Simulation summary

| crystal | method | remark | E<sub>m</sub> of the substitutional Mg–Cu vacancy pair [eV] |
|---|---|---|---|
| lattice diffusion of Mg in fcc Cu | r2SCAN meta-GGA | this method missed its lab check | 0.77 |